First-principles data

crystal & symmetry & case & functional & theoretical band gap [eV] \\
\hline
Na3YCl6 & R-3 & - & HSE06 & 6.9 \\
SrMg$_{6}$Al$_{2}$ & P4/mmm, no. 123 & biaxial ε$_{∥}$ = -0.75%, (001) plane & HSE06 & 0.0 \\